Calculated properties

| crystal | symmetry | case | method | remark | result |
|---|---|---|---|---|---|
| SnIn₂MnO₆ | No. 148 | Fᵢ⁰, pure-element reservoirs, 30-atom supercell | vdW-DF2 | not the ground state; doubtful: it includes the strain energy of another functional's geometry | defect formation energy -4.65 eV |
| AgPtY₂ | No. 123 | - | r²SCAN | - | mean Fermi velocity 6.352 10⁵ m/s |
| stannite SnCdCu₂Se₄ | No. 121 | Ge(Se), 1 in every 16 substituted | rev-vdW-DF2 | doubtful: it includes the strain energy of another functional's geometry | substitution energy 1.77 eV |
| LaPtAuAl2 | P4/nmm | (100) surface, 6.6 Å film | GGA-PBEsol | - | surface energy 1.35 J/m2 |
| Sn₃Si₂GeN₈ | No. 8 | - | GGA-PBEsol | - | mean electron mass 0.25 m_e |
| WVBC | No. 6 | - | PET-OMAD-S (machine-learned potential) | - | volume 9.2 Å³/atom |
| (110)-oriented Rh₈Nb surface | No. 139 | 11.4 Å thick film | HSE06 | - | density of states within about 0.2 eV of the Fermi level 0.919 states/eV per atom |
| ordered Sn₀.₁₈₇₅Ge₀.₀₆₂₅Si₀.₇₅ | No. 8 | Sn(Si)⁰ (site 11 of 12), 32 atoms/cell | r²SCAN | - | mean outward shift of the defect site's first shell of neighbours 0.169 Å; largest shift of a host atom 0.193 Å |